La2Si2O7 with an amorphous structure, reaction La-O + HF → La-F + H-O of one molecule with one La-O bond, at one 2.51 Å bond picked as typical, with the attacked La bonded to 7 O, and the leaving O to 1 Si and 2 La at angles of 97° and 136° to the bond, before the molecule comes
functional: r2SCAN+rVV10
remark: a learned potential made the glass
atoms-in-molecules (AIM) charge on the La undergoing attack: 2.21 e
q_Bader(leaving O): -1.54 e

La2O3 with an amorphous structure, reaction La-O + HF → La-F + H-O of one molecule with one La-O bond, at one 2.46 Å bond picked as typical, with the attacked La bonded to 7 O, and the leaving O to 4 La at angles of 104°, 106° and 135° to the bond, in the product
functional: r2SCAN+rVV10
remark: a learned potential made the glass; other bonds change too; the molecule falls apart with no barrier
atoms-in-molecules (AIM) charge on the La undergoing attack: 2.06 e
q_Bader(leaving O): -1.38 e
QTAIM charge of the molecule's F atom: -0.83 e
net Bader charge on the transferring H: 0.61 e